optB86b-vdW predicts that a 3-layer WSe₂ slab with the stacking sequence AbA-CaC-AbA (sites lettered from the bottom, anions in capitals) (remark: not checked against measurements) has a spacing between the facing atomic planes of layers 1 and 2 (from the bottom) of 3.198 Å and a spacing between the facing atomic planes of layers 2 and 3 (from the bottom) of 3.198 Å.